{"compound": "SiO₂(101) (α-cristobalite, 4.9 single silanols/nm²)", "system": "band of the torsion of OH bonded to Si (one mode per cell) at the reacting site after the step O-HfCl3* + MeNH2 → O-HfCl2(NHMe)* + HCl (earlier: HfCl4 binds at O-H and loses Cl as HCl), 1.6 nm² cell", "method": "rev-vdW-DF2", "remark": "not checked against measurements; the product may have lower forms", "integrated IR absorption intensity per cell, polarised along the surface normal [km/mol]": 0.4}
{"compound": "Ru(0001) with hcp-site O at one-quarter-monolayer coverage in a (2×2) arrangement", "system": "band of the symmetric Ru-F stretch of F bonded to two Ru (one mode per cell) at the reacting site after the step WF6 → WF5* + F*, 1.0 nm² cell", "method": "r²SCAN+rVV10", "remark": "not checked against measurements; the product may have lower forms", "integrated IR absorption intensity per cell, polarised along the surface normal [km/mol]": 4.4}
{"compound": "β-Si3N4(0001) with 6.0 NH2 and 6.0 NH per nm²", "system": "band of the symmetric N-H stretch of NH2 bonded to Hf and Si (one mode per cell) at the reacting site after the step N-Hf(NH2)(NMe2)2* + NH3 → N-Hf(NH2)2(NMe2)* + HNMe2 (earlier: Hf(NMe2)4 binds at N-H and loses NMe2 as HNMe2, then NH3 replaces the grafted group's NMe2 with NH2, releasing HNMe2), 1.5 nm² cell", "method": "rev-vdW-DF2", "remark": "not checked against measurements; the product may have lower forms", "integrated IR absorption intensity per cell, polarised along the surface normal [km/mol]": 0.0}
{"compound": "adsorbate-free Mo(110)", "system": "band of the bend of CH bonded to two C and Mo (mixed with the C-C stretch of CH bonded to two C and Mo; bend of CH bonded to two C and two Mo; the higher in wavenumber of 2 such; one mode per cell) at the reacting site before the step C5H5* → C5H4* + H* (earlier: Cp is adsorbed alone), 1.1 nm² cell", "method": "rev-vdW-DF2", "remark": "not checked against measurements", "integrated IR absorption intensity per cell, polarised along the surface normal [km/mol]": 0.0}
{"compound": "H–Si(100)(2×1) with one Si–H bond per dimer atom", "system": "band of the rock of CH2 bonded to two C (mixed with the rock of CH3 bonded to C; one mode per cell) at the reacting site after the step Si-H* + Ru(EtCp)(dmpd) → Si-Ru(EtCp)* + Hdmpd (dmpd = 2,4-dimethylpentadienyl), 1.2 nm² cell", "method": "rev-vdW-DF2", "remark": "not checked against measurements; the product may have lower forms", "integrated IR absorption intensity per cell, polarised along the surface normal [km/mol]": 0.6}
{"compound": "OH-terminated amorphous Al₂O₃ (7.2 OH nm⁻²)", "system": "band of the Al-O stretch of OH bonded to Al (mixed with the antisymmetric Al-O stretch of OH bonded to three Al; the 3rd highest in wavenumber of 3 such; one mode per cell), 1.1 nm² cell", "method": "rev-vdW-DF2", "remark": "not checked against measurements; one small patch, and a learned potential made the glass; less sure, as it couples to atoms that were held", "integrated IR absorption intensity per cell, polarised along the surface normal [km/mol]": 61}
{"compound": "clean p(2×2)-reconstructed Ge(100) surface with asymmetric dimers", "system": "band of the Mo-O stretch of O bonded to Mo (one mode per cell) at the reacting site before the step MoO2Cl* → MoO2* + Cl* (earlier: MoO2Cl2 dissociates at its bond to Cl), 1.3 nm² cell", "method": "PBEsol", "remark": "not checked against measurements; rough, from few k-points", "total in-plane IR intensity per cell (both components added) [km/mol]": 370}
{"compound": "OH-terminated amorphous HfO₂ (6.7 OH nm⁻²)", "system": "band of the bend of OH bonded to two Hf (mixed with the symmetric Hf-O stretch of OH bonded to two Hf; the 6th highest in wavenumber of 6 such; 2 modes per cell), 1.2 nm² cell", "method": "r²SCAN+rVV10", "remark": "not checked against measurements; one small patch, and a learned potential made the glass; less sure, as it couples to atoms that were held", "integrated IR absorption intensity per cell, polarised along the surface normal [km/mol]": 21}
{"compound": "amorphous InGaZnO4 with 6.9 OH per nm²", "system": "band of the O-H stretch of hydrogen-bonded OH bonded to two Zn (one mode per cell) at the reacting site before the step O-AlCl2* + H2O → O-AlCl(OH)* + HCl (earlier: AlCl3 monomer binds at O-H and loses Cl as HCl), 1.2 nm² cell", "method": "PBEsol", "remark": "not checked against measurements; one small patch, and a learned potential made the glass", "integrated IR absorption intensity per cell, polarised along the surface normal [km/mol]": 23}